Relaxed structures from a DFT study of the reaction WCl5* → WCl4* + Cl* on Si-terminated tetragonal WSi2(112) precovered with 4.8 CH3 per nm²

They can include metastable forms and reference structures, such as a clean host or a free molecule. Learned potentials proposed many of the starting structures, and made any amorphous part.

A slab (C6H18Si60W24), relaxed in rev-vdW-DF2 with the first 48 atoms held:
108
Lattice="12.8777 0 0 -3.2607 9.6582 0 0 0 25" pbc="T T F"
Si 3.079 3.092 6
Si 9.518 3.092 6
Si -0.154 6.311 6
Si 6.285 6.311 6
Si 3.051 9.531 6
Si 9.49 9.531 6
Si 5.51 2.3 6.67
Si 11.949 2.3 6.67
Si 2.276 5.519 6.67
Si 8.715 5.519 6.67
Si -0.957 8.739 6.67
Si 5.482 8.739 6.67
W 1.479 1.485 7.322
W 7.918 1.485 7.322
W 4.685 4.705 7.322
W 11.124 4.705 7.322
W 1.451 7.924 7.322
W 7.89 7.924 7.322
Si 3.887 0.671 7.973
Si 10.326 0.671 7.973
Si 0.654 3.89 7.973
Si 7.093 3.89 7.973
Si 3.86 7.109 7.973
Si 10.299 7.109 7.973
Si 3.085 3.098 8.643
Si 9.524 3.098 8.643
Si -0.148 6.317 8.643
Si 6.29 6.317 8.643
Si 3.057 9.537 8.643
Si 9.496 9.537 8.643
W 5.493 2.283 9.294
W 11.932 2.283 9.294
W 2.26 5.503 9.294
W 8.699 5.503 9.294
W -0.973 8.722 9.294
W 5.465 8.722 9.294
Si 1.462 1.468 9.946
Si 7.901 1.468 9.946
Si 4.668 4.688 9.946
Si 11.107 4.688 9.946
Si 1.435 7.907 9.946
Si 7.874 7.907 9.946
Si 3.893 0.676 10.616
Si 10.332 0.676 10.616
Si 0.66 3.896 10.616
Si 7.099 3.896 10.616
Si 3.866 7.115 10.616
Si 10.304 7.115 10.616
W 3.086 3.097 11.246
W -0.161 6.308 11.234
W 3.068 9.553 11.24
W 9.517 3.105 11.265
W 6.295 6.311 11.262
W 9.499 9.54 11.253
Si 5.509 2.299 11.87
Si 11.945 2.315 11.892
Si 2.24 5.547 11.884
Si 8.725 5.512 11.893
Si -0.931 8.707 11.886
Si 5.48 8.739 11.877
Si 1.452 1.462 12.774
Si 7.908 1.461 12.769
Si 4.644 4.686 12.764
Si 11.151 4.739 12.79
Si 7.868 7.899 12.784
W 10.348 0.685 13.131
W 0.684 3.915 13.146
W 3.876 7.126 13.13
W 10.318 7.145 13.147
Si 1.308 7.776 13.061
W 3.912 0.691 13.16
W 7.115 3.919 13.18
Si 3.037 3.06 13.844
Si 3.026 9.456 13.818
Si 9.441 9.515 13.848
Si 9.51 3.073 13.852
Si 6.239 6.298 13.862
Si 5.538 2.32 14.339
Si -0.291 6.167 14.329
Si 12.005 2.325 14.517
Si 2.395 5.482 14.485
Si 8.696 5.657 14.525
Si -0.989 8.822 14.482
Si 5.536 8.781 14.5
C -0.516 5.934 16.23
C 11.932 2.197 16.421
C 2.691 5.458 16.368
C 8.577 5.579 16.428
C 5.503 8.788 16.402
C -0.995 9.13 16.364
H 2.047 0.541 16.513
H -0.273 4.903 16.515
H 3.759 5.234 16.522
H -1.553 6.156 16.517
H 11.401 1.284 16.726
H 7.655 5.067 16.739
H 8.504 0.14 16.755
H 0.073 2.179 16.84
H 11.404 3.066 16.843
H 9.438 5.031 16.841
H 2.487 6.45 16.801
H 0.142 6.604 16.802
H 8.588 6.599 16.846
H 4.778 8.066 16.804
H 6.508 8.541 16.782
H 0.002 8.933 16.788
H 2.086 4.704 16.891
H -1.745 8.528 16.896
